| Compound | System | Theory | Remark | E_seg relative to a substitutional site in bulk NiAl (negative if bound) [eV] |
|---|---|---|---|---|
| Ni substituting for Al at the coincidence interface of NiAl(110) with N-terminated wurtzite AlN(000-1) | substituting for Al 3.0 Å from the interface plane, one antisite atom per 0.93 nm², matched at 8:11 surface cells, rotated by 12.4°, AlN strained by 3.7% and -2.7% | DFT (r2SCAN) | not checked against measurements; an idealized interface, with no sites tried inside the AlN | -0.46 |